First-principles data

With HSE06 on r²SCAN geometries, we obtain for a Ga atom (bonded to 5 O; to 4 O without the defect; 3.07 Å from the defect) at interstitial H (charge +1; as a hydroxyl; nearest metals Ga at 2.4 Å, Ga at 2.5 Å, Ga at 2.6 Å, Ga at 2.8 Å and Ga at 3.1 Å) in non-crystalline In-Ga oxide of metal composition In:Ga = 1:5 (remark: such values missed their lab check; a learned potential made the glass; includes a lasting rearrangement of the glass) a quadrupole coupling C_Q of ⁷¹Ga of -11.4 MHz.